First-principles data

Q: What does DFT-r2SCAN give for rhombohedral Ba<sub>2</sub>AgCu in #160 (ε<sub>biax</sub> = -2% in the (11-20) plane)?
A: The unit-cell edge length a is 4.584 Å, the length of lattice vector c is 24.62 Å, the calculated density is 4.879 g/cm3, the mean distance to the closest neighbouring atom is 2.992 Å, the shortest Ba–neighbor distance in the first coordination shell is 3.338 Å and the longest Ba–neighbour distance in the first coordination sphere is 3.430 Å.

Task: estimate the DFT-HSE06 result for monoclinic AlInGaBAs<sub>4</sub> in #6 (under an applied pressure of 1.5 GPa).
Answer: unit-cell edge length a 5.632 Å, unit cell dimension b 3.862 Å, length of lattice vector c 7.783 Å, calculated density 5.120 g/cm3, mean distance to the closest neighbouring atom 2.288 Å and shortest Ga–neighbor distance in the first coordination shell 2.418 Å

Task: estimate the DFT-r2SCAN result for wurtzite BeO in #186.
Answer: unit-cell edge length a 2.694 Å, length of lattice vector c 4.376 Å, calculated density 3.019 g/cm3, mean distance to the closest neighbouring atom 1.645 Å, shortest Be–neighbor distance in the first coordination shell 1.645 Å and longest Be–neighbour distance in the first coordination sphere 1.653 Å
As measured, BeO (P63mc) has a = 2.69, c = 4.37 Å (hexagonal) and a density of 3.03 g/cm³ (alpha, 300 K).

Task: estimate the DFT-r2SCAN result for trigonal Mg<sub>2</sub>ZnP<sub>2</sub> in #156.
Answer: unit-cell edge length a 4.010 Å, length of lattice vector c 6.543 Å, calculated density 3.207 g/cm3 and mean distance to the closest neighbouring atom 2.515 Å

Q: What does DFT-r2SCAN give for tetragonal VAg in #129 (under an applied pressure of 16 GPa)?
A: The unit-cell edge length a is 3.032 Å, the length of lattice vector c is 6.132 Å, the calculated density is 9.355 g/cm3, the mean distance to the closest neighbouring atom is 2.572 Å and the ⟨d⟩ from the Ag site to its 14 NNs is 2.855 Å.

Q: What does DFT-r2SCAN give for hexagonal CoCN<sub>2</sub> in #194 (ε<sub>biax</sub> = -3% in the (0001) plane)?
A: The unit-cell edge length a is 2.898 Å, the length of lattice vector c is 9.277 Å, the calculated density is 4.869 g/cm3, the mean distance to the closest neighbouring atom is 1.423 Å, the shortest Co–neighbor distance in the first coordination shell is 1.996 Å and the longest Co–neighbour distance in the first coordination sphere is 1.996 Å.

Q: What does DFT-r2SCAN give for orthorhombic GeSiO<sub>4</sub> in #65 (ε<sub>biax</sub> = -1% in the (001) plane)?
A: The unit-cell edge length a is 5.987 Å, the unit cell dimension b is 6.051 Å, the length of lattice vector c is 2.792 Å, the calculated density is 5.409 g/cm3, the mean distance to the closest neighbouring atom is 1.794 Å and the shortest Ge–neighbor distance in the first coordination shell is 1.855 Å.

Q: What does DFT-r2SCAN give for GaS in Pnnm (-1% uniaxial strain along [100])?
A: The unit-cell edge length a is 5.421 Å, the unit cell dimension b is 9.178 Å, the length of lattice vector c is 3.655 Å, the calculated density is 3.718 g/cm3, the mean distance to the closest neighbouring atom is 2.319 Å and the shortest S–neighbor distance in the first coordination shell is 2.319 Å.
In the lab, unstrained GaS (hexagonal (lamellar), P63/mmc) shows a density of 3.86 g/cm³.

Task: estimate the DFT-r2SCAN result for monoclinic TiV<sub>5</sub> in #10.
Answer: unit-cell edge length a 4.363 Å, unit cell dimension b 3.023 Å, length of lattice vector c 6.681 Å, calculated density 6.031 g/cm3, mean distance to the closest neighbouring atom 2.531 Å and mean Ti–neighbor distance (14 nearest neighbors) 2.828 Å

Task: estimate the DFT-r2SCAN result for hexagonal Sc<sub>2</sub>TeS in #194 (ε<sub>biax</sub> = -2.4% in the (0001) plane).
Answer: unit-cell edge length a 3.759 Å, length of lattice vector c 13.35 Å, calculated density 5.074 g/cm3, mean distance to the closest neighbouring atom 2.656 Å, shortest Sc–neighbor distance in the first coordination shell 2.563 Å and longest Sc–neighbour distance in the first coordination sphere 2.563 Å

Task: estimate the DFT-r2SCAN result for orthorhombic Rh<sub>5</sub>Pb<sub>3</sub> in #65.
Answer: unit-cell edge length a 7.518 Å, unit cell dimension b 8.639 Å, length of lattice vector c 4.229 Å, calculated density 13.74 g/cm3 and mean distance to the closest neighbouring atom 2.758 Å

Q: What does DFT-r2SCAN give for trigonal CsLiCdS<sub>2</sub> in #156?
A: The unit-cell edge length a is 4.249 Å, the length of lattice vector c is 8.397 Å, the calculated density is 4.001 g/cm3 and the mean distance to the closest neighbouring atom is 2.714 Å.

Q: What does DFT-HSE06 give for tetragonal Ga<sub>4</sub>NAs<sub>2</sub>Sb in #121 (under an applied pressure of 1.5 GPa)?
A: The unit-cell edge length a is 5.496 Å, the length of lattice vector c is 10.65 Å, the calculated density is 5.826 g/cm3, the mean distance to the closest neighbouring atom is 2.183 Å, the shortest As–neighbor distance in the first coordination shell is 2.444 Å and the longest As–neighbour distance in the first coordination sphere is 2.444 Å.

Q: What does DFT-PBEsol give for monoclinic CsHF in #12 (under uniaxial strain of -1.5% in the [100] direction)?
A: The unit-cell edge length a is 5.747 Å, the unit cell dimension b is 5.859 Å, the length of lattice vector c is 8.548 Å, the calculated density is 3.747 g/cm3, the mean distance to the closest neighbouring atom is 1.989 Å and the shortest H–neighbor distance in the first coordination shell is 0.773 Å.

Task: estimate the r2SCAN+D3(BJ) result for orthorhombic CdSn<sub>3</sub>O<sub>4</sub> in #38 (ε<sub>biax</sub> = +2% in the (001) plane).
Answer: unit-cell edge length a 3.945 Å, unit cell dimension b 7.619 Å, length of lattice vector c 9.227 Å, calculated density 6.376 g/cm3, mean distance to the closest neighbouring atom 2.183 Å and shortest Cd–neighbor distance in the first coordination shell 2.233 Å

Q: What does DFT-r2SCAN give for Ba2LaNbO6 in R-3 (-0.8% biaxial strain in the (0001) plane)?
A: The unit-cell edge length a is 6.109 Å, the length of lattice vector c is 14.93 Å, the calculated density is 6.221 g/cm3, the mean distance to the closest neighbouring atom is 2.177 Å, the shortest Nb–neighbor distance in the first coordination shell is 2.000 Å and the longest Nb–neighbour distance in the first coordination sphere is 2.000 Å.